Simulation summary

Ga4AlAs2Sb3 (Imm2) / DFT-r2SCAN / electron effective mass m* 0.04 mₑ
RuFeP2 (P2_1/m, No. 11) / PET-OMat-S (machine-learned potential) / average volume per atom 12 Å³ per atom
tellurium(IV) oxide (TeO2) (Ima2, No. 46), [001]–[100] shear strain: +3% / DFT-r2SCAN (remark: doubtful) / direction-averaged hole mass mh (harmonic mean) 2.127 mₑ
RbKH2I4 (I422), I422 order with 33% unlike pairs / MACE-MPA-0 (machine-learned potential) / ΔHf -0.9 eV per atom
LiZrIrSn (F-43m, No. 216) / PET-OMat-S (machine-learned potential) / longitudinal wave speed cL in a polycrystal 4.838 km/s / aggregate shear-wave velocity VS 2.683 km/s / Debye temperature derived from elastic moduli 345.6 K
Zn2SbV3O8 (R-3m, No. 166) / DFT-r2SCAN (remark: not the ground state) / density ρ 5.589 g cm⁻³ / mean NN distance 2.019 Å / cell length a 5.930 Å / cell length c 15.61 Å / average V-site bond length (6 nearest neighbors) 2.050 Å
NbCd3 (Pm-3m, No. 221) / MACE-MPA-0 (machine-learned potential) / Voigt–Reuss–Hill shear modulus 53.17 GPa / isotropic Young's modulus in the Voigt–Reuss–Hill (VRH) scheme 136.0 GPa / elastic tensor component C11 141.2 GPa / elastic tensor component C12 83.24 GPa / elastic tensor component C44 79.78 GPa / Poisson's ratio (Voigt–Reuss–Hill average) 0.279
Al4NAs2Sb (R3m, No. 160) / MACE-MPA-0 (machine-learned potential) / minimum optical phonon frequency ω_min at the Γ point (imaginary modes negative) 50.87 1/cm
Ba3SrNb2O9 (P-3m1, No. 164), +1.2% uniaxial deformation along [11-20] / MACE-MPA-0 (machine-learned potential) / strain energy per atom 0.956 meV per atom / uniaxial stress σ (positive in tension) 1.548 GPa
VCoGe (Pnma), -2.4% biaxial strain in the (001) plane / DFT-HSE06 / calculated bandgap energy 0.0 eV
SiZr3O8 (P-4m2) / DFT (LDA) / calculated smallest direct gap 1.705 eV
LiZrIrSi (F-43m, No. 216) / DFT-HSE06 / density ρ 9.048 g cm⁻³ / mean NN distance 2.668 Å / cell length a 6.160 Å / average Zr-site bond length (8 nearest neighbors) 2.668 Å
Y3AsO6 (R-3) / MACE-MPA-0 (machine-learned potential) / bulk modulus B 132 GPa
Mo3Co4Ni5 (P4/mmm, No. 123), under uniaxial strain of -2.25% in the [110] direction, other dimensions fixed / DFT-PBEsol / mean density of states in a window of roughly ±0.4 eV centred on EF 1.240 states/eV per atom / strain energy per atom 8.254 meV per atom / uniaxial stress σ (positive in tension) -10.69 GPa
Hf (Im-3m) / DFT-PBEsol / mean density of states in a window of roughly ±0.2 eV centred on EF 1.793 states/eV per atom / mean magnitude of the group velocity on the Fermi surface 4.117 10⁵ m/s
Ag2InGaO4 (P-3m1, No. 164) / DFT-r2SCAN / cell length a 3.134 Å / cell length c 12.59 Å / density ρ 7.200 g cm⁻³ / mean NN distance 2.079 Å
Pb3ZnTe4 (P-43m) / DFT-HSE06 / onset energy of strong light absorption (abs. coeff. 10/μm) 2.055 eV / reflectance R at λ = 589 nm 34.63 % / refractive index n (λ = 589 nm) 3.773 / Im(ñ) at 589 nm 0.553 / refractive index n (λ = 193 nm) 1.006 / Im(ñ) at 193 nm 1.927
Ir2Co3PtAl2 (Pmmm, No. 47) / DFT-r2SCAN / cell length a 3.708 Å / b-axis length 3.710 Å / cell length c 7.653 Å / density ρ 12.78 g cm⁻³ / mean NN distance 2.609 Å / distance from iridium to the closest atom in its first coordination shell 2.595 Å
InTe2 (P-3m1) / HSEsol / mean density of states in a window of roughly ±0.2 eV centred on EF 0.498 states/eV per atom / mean magnitude of the group velocity on the Fermi surface 8.330 10⁵ m/s
SrCa3Po4 (Pm-3m) / LAK / calculated smallest direct gap 1.885 eV
MnFe3CoNi3 (Imm2, No. 44), in the MnFe3PtNi3 lattice / DFT-PBEsol / total magnetic moment per atom 1.8 μB/atom
CdMgSeTe (Pmn21), on the lattice of HgMgSeTe / DFT-HSE06 / calculated bandgap energy 1.9 eV
PbBiAsO5 (P-1, No. 2) / SevenNet-0 (machine-learned potential) / ΔHf -1.4 eV per atom
Pb3Ni2Se5 (Cmmm, No. 65) / BEEF-vdW (remark: doubtful: it includes the strain energy of another functional's geometry) / ΔHf -0.2 eV per atom